Computed values

HSE run on O dangling bond (backed by one Si) near the interface of SiO2 on the polar faces of 4H-SiC, d = 3.3 Å into a-SiO2 from interface 1, 4H-SiC(0001) Si face / a-SiO2 (remark: one site in one model) finished: total spin magnetisation in charge state -1 = 0.00 Bohr magnetons, d_min of the O atom (bond to Si, q = -1) = 1.528 Å, intrinsic atomic orbital (IAO) partial charge of O in charge state -1 = -1.03 e
HSE run on missing O atom with N added, near the boundary of amorphous Al2O3 on amorphous InGaZnO4, at a depth of 2.0 Å in amorphous Al2O3 from interface 2 (remark: one site in one model; its depth differs with its charge) finished: total spin magnetisation in charge state +2 = 1 Bohr magnetons, d_min of the N atom (bond to O, q = +2) = 1.406 Å, intrinsic atomic orbital (IAO) partial charge of N in charge state +2 = -0.29 e, largest local magnetic moment by Hirshfeld analysis, on N, charge state +2 = 0.69 Bohr magnetons